First-principles data

Sc$_{3}$Si$_{5}$ deposited on Si (100), with segregated Bi by r²SCAN with HSE06 band edges (remark: this method failed its lab check) => electron barrier 0.08 eV, hole barrier 1.04 eV
Cu (111) on sinoite-type Si$_{2}$N$_{2}$O (010) by r²SCAN+rVV10 with HSE06 band edges => electron barrier 4.14 eV
AuGa$_{2}$ deposited on GaN (000$\bar{1}$) by r²SCAN with HSE06 band edges (remark: this method failed its lab check) => electron barrier 1.60 eV, hole barrier 1.56 eV
Pd2Ge on InAs(001) by r²SCAN with HSE06 band edges (remark: this method failed a lab check: a barrier's change between two contacts on one III–V crystal; this method failed a lab check: a barrier's change between two nitrides or other such compounds on Si or Ge) => electron barrier -0.42 eV, hole barrier 0.67 eV
GaYO$_{3}$ deposited on Si by r²SCAN with hybrid band edges (remark: a learned potential made the glass; this method failed its lab check) => electron barrier 1.04 eV, hole barrier 3.266 eV
CoAl deposited on BAs (110) by r²SCAN with HSE06 band edges (remark: this method failed a lab check: a barrier's change between two contacts on one III–V crystal; this method failed a lab check: a barrier's change between two nitrides or other such compounds on Si or Ge) => electron barrier 1.46 eV, hole barrier 0.30 eV
Hf5Ge3 on ZnO(0001) by r²SCAN with HSE06 band edges (remark: this method failed its lab check) => electron barrier -0.81 eV, hole barrier 3.31 eV
Al$_{3}$Sc (111) on Mg-terminated cubic perovskite-type KMgF$_{3}$ (001) by r²SCAN+rVV10 with HSE06 band edges => electron barrier 3.95 eV